PbSiAs2 (I-42d)
functional: r2SCAN meta-GGA
net moment: 0.0 μB/atom

Mn$_2$Be$_3$Ga (R$\bar{3}$m, rhombohedral)
functional: DFT-LDA
net moment: 0.5 μB/atom

RhIr3S6 (R3)
functional: r2SCAN meta-GGA
net moment: 0.0 μB/atom

Mn2O3 (Pbcn)
functional: r2SCAN+U
net moment: 0.0 μB/atom

Ba$_2$PaHfO$_6$ (Fm$\bar{3}$m, cubic)
functional: DFT (PBE)
net moment: 0.1 μB/atom

CsFeCl$_4$ (P2$_1$/c, monoclinic)
functional: r2SCAN+U+rVV10
net moment: 0.0 μB/atom

CaAl2SiO6 (Cc)
functional: r2SCAN meta-GGA
net moment: 0.0 μB/atom

LuCoSi2 (P63/mmc)
functional: r2SCAN meta-GGA
net moment: 0.0 μB/atom

Cs3CuOTe (No. 11)
functional: r2SCAN meta-GGA
net moment: 0.0 μB/atom

RhPt$_3$Zn$_4$ (I4/mmm, tetragonal)
functional: r2SCAN meta-GGA
net moment: 0.0 μB/atom

NaSrNi$_2$O$_6$ (P$\bar{6}$m2, hexagonal)
functional: r2SCAN meta-GGA
remark: the magnetic order is undecided
net moment: 0.1 μB/atom

CaLaNi$_{10}$ (P6/mmm, hexagonal)
functional: r2SCAN meta-GGA
net moment: 0.4 μB/atom